DFT results

* hydroxylated m-HfO2(-111) slab with 2.3 singly coordinated and 2.3 bridge-bonded OH groups per nm² of surface, surface Hf atom (bonded to 6 O, and to N of the adsorbate; 1.8 Å below the adsorbate-free surface's top heavy atom; one of 2 alike) beside the adsorbed product of the step O-Hf(C5H5)(NMe2)2* + O3 → O-Hf(C5H5)(NMe2)(NMeCH2-OOOH)* (earlier: HfCp(NMe2)3 binds at O-H and loses NMe2 as HNMe2), surface coverage 0.76 nm⁻²: r2SCAN+rVV10 (remark: the product may have lower forms) shortest Hf–O bond length 2.09 Å, length of the longest hafnium–oxygen bond 2.25 Å, distance from surface Hf to the bonded N atom of the adsorbate 2.38 Å
* low-cristobalite SiO2 (101) facet terminated by single silanols at 4.9/nm², Hf atom (in C6H20HfN3O3Zr; bonded to 2 O and 3 N) of the adsorbed product of the step Zr-O-H* + Hf(NMe2)4 → Zr-O-Hf(NMe2)3* + HNMe2 (earlier: ZrCl4 binds at O-H and loses Cl as HCl, then H2O replaces the grafted group's Cl with OH, releasing HCl (three times)), surface coverage 0.61 nm⁻²: r2SCAN+rVV10 (remark: the product may have lower forms) shortest Hf–O bond length 2.02 Å, length of the longest hafnium–oxygen bond 2.31 Å, shortest Hf–N bond length 2.03 Å, length of the longest hafnium–nitrogen bond 2.14 Å, height relative to the topmost heavy atom of the surface before adsorption 2.7 Å